At the ωB97M-V//ωB97X-D3(BJ) level, the gas-phase dissociation CuClBr → CuBr + Cl (remark: not checked against measurements; the double hybrid and the other functionals disagree) shows a BDE(0 K) of 2.52 eV. According to PBE0-D3(BJ)//ωB97X-D3(BJ), the gas-phase dissociation HfCl(OEt) → Hf(OEt) + Cl (remark: not checked against measurements; the spin-orbit correction may lower a closed shell slightly too much) has a BDE(0 K) of 5.14 eV.